{"compound": "LiNiN", "space_group": "Pmc2_1, #26", "method": "DFT-r2SCAN", "cell volume per atom [Å³ per atom]": 12.7}
{"compound": "Cu3GeO4", "space_group": "Pmn21", "method": "r2SCAN+rVV10", "cell volume per atom [Å³ per atom]": 11.3}
{"compound": "Dy8In4Si7", "space_group": "Amm2, #38", "system": "NM calculation", "method": "DFT-r2SCAN", "cell volume per atom [Å³ per atom]": 22.4}
{"compound": "La3Pd2Cu3", "space_group": "Cmcm, #63", "method": "r2SCAN+rVV10", "cell volume per atom [Å³ per atom]": 22.2}